DFT results

According to r²SCAN, SrTlP in P6$_{3}$/mmc, no. 194 has a volume of 28 Å³/atom.
According to r²SCAN+U, LiMoO$_{2}$ in I4$_{1}$/amd, no. 141 has a gain of the lowest order found, collinear or not, over the try's own of 0.0 meV per magnetic atom, a gain of a non-collinear order with the crystal held of 13.2 meV per magnetic atom, a gain of a non-collinear order over the lowest collinear one of 0.0 meV per magnetic atom, a gain of a non-coplanar order over the lowest flat or collinear one of 0.0 meV per magnetic atom, a lead of the lowest order, collinear or not, over parallel spins of 235 meV per magnetic atom and a magnetisation with spins free to turn of 0.00 T.
At the HSE level, CsErO(OH)$_{2}$ in Cmc2$_{1}$, no. 36 (remark: 4f levels left out) shows a calculated band gap of 5.2 eV.
According to r²SCAN, TaNiAs in Pnma has a net moment of 0.0 μB/atom.
At the r²SCAN level, Cu$_{2}$BeSiTe$_{4}$ in I$\bar{4}$2m, no. 121 shows a net moment of 0.0 μB/atom.
According to PBE+U, CoCrVO$_{5}$ in C2/c, no. 15 has a volume of 12 Å³/atom.
At the GGA-PBE level, YCo$_{2}$B$_{2}$ in Fddd, no. 70 shows a shear modulus of 56.3 GPa and a Young's modulus of 152 GPa.
According to HSE, K3BP2 in C2/c has a calculated least direct gap of 2.60 eV.